derived from G0W0 with the Bethe-Salpeter equation (from r2SCAN) gives CsPH2 (P21/m) a calculated mismatch between the optical gap and 3.1 eV of 0.01 eV. derived from G0W0 with the Bethe-Salpeter equation (from r2SCAN) gives orthorhombic sodium calcium hydride (Na₂CaH₄) (Cmmm) a calculated mismatch between the optical gap and 3.1 eV of 0.12 eV.